Calculated properties

Task: estimate the DFT-PBEsol result for As substituting for P (8-fold site) in WP2 (C2/m) (1 in 24).
Answer: ΔE_sub 0.63 eV

Task: estimate the DFT-PBEsol result for an As_{Sn} center in L12 LaSn3 (Pm-3m) (1 in 24).
Answer: ΔE_sub 0.01 eV

Task: estimate the DFT-PBE result for Hg substituting for Ga (site 2 of 2) in Ga3Al2As5 (Cm) (1 in 9) (remark: doubtful).
Answer: ΔE_sub 1.52 eV

Q: What does r2SCAN+rVV10 give for a N_{B} center in Ni2B (I4/mcm) (1 in 8)?
A: The ΔE_sub is 2.91 eV.

Q: What does DFT-PBEsol give for a P_{S} center in Hf2N2S (P6_3/mmc) (1 in 6)?
A: The ΔE_sub is 2.57 eV.

Task: estimate the TPSS result for V substituting for Zr in HfZrN2 (P-6m2) (1 in 9) (remark: doubtful: it includes the strain energy of another functional's geometry).
Answer: ΔE_sub 2.22 eV

Task: estimate the SevenNet-l3i5 (machine-learned potential) result for a F_{O} center (4-fold site) in A-La2O3 (1 in 18).
Answer: ΔE_sub -0.21 eV

Q: What does DFT-PBE give for a C_{As} center (site 2 of 2) in Nb4As3P (C2) (1 in 12) (remark: doubtful)?
A: The ΔE_sub is 1.97 eV.

Q: What does DFT-PBEsol give for a Mg_{Ti} center in Ti2PbC MAX phase (1 in 16)?
A: The ΔE_sub is 1.75 eV.

Q: What does WC give for Sb substituting for Ge in Ti4Si3Ge (Fmmm) (1 in 4) (remark: doubtful: it includes the strain energy of another functional's geometry)?
A: The ΔE_sub is 1.06 eV.

Task: estimate the DFT-r2SCAN result for Sr substituting for Ca in Ca2BiNbO6 (Amm2) (1 in 8).
Answer: ΔE_sub -0.03 eV

Q: What does DFT-PBEsol give for an As_{Se} center (site 2 of 2) in Pt4TeS3Se4 (P3m1) (1 in 12)?
A: The ΔE_sub is 0.30 eV.